PbBiAsS5 (P-1) / PBEsol / energy of formation: -0.26 eV per atom
Ga3SbAs4 (P3m1) / MACE-MPA-0 (machine-learned potential) / energy of formation: -0.17 eV per atom
Ti3TaC2N2 (R-3m) / r2SCAN / energy of formation: -1.45 eV per atom
C4H10Br2AuN10 (P-1, #2) / HSE06+D3(BJ) / energy of formation: -0.02 eV per atom
CoPtSi2 (P21) / PBEsol / energy of formation: -0.53 eV per atom
Pb2BeZnSe4 (Pmmm) / MACE-MPA-0 (machine-learned potential) / energy of formation: -0.21 eV per atom
Ta3Hf3GeSi2 (P-62m, #189) / PBEsol / energy of formation: -0.58 eV per atom
MnRbS2 (I-4m2, #119) / PET-OMat-S (machine-learned potential) (remark: not the ground state) / energy of formation: -0.78 eV per atom
GaPd2S3 (Cm, #8) / PBEsol / energy of formation: -0.45 eV per atom
C18H19I2FeN6O3S2 (Cc) / rVV10 (remark: doubtful: the run may have ended in a false, metastable or unconverged electronic or spin state) / energy of formation: -0.18 eV per atom
CuPd3Pt2 (P4/mmm, #123) / HSE06 (remark: doubtful: it includes the strain energy of another functional's geometry) / energy of formation: -0.08 eV per atom
C8H6O2 (P2_1/c, #14) / rVV10 / energy of formation: -0.20 eV per atom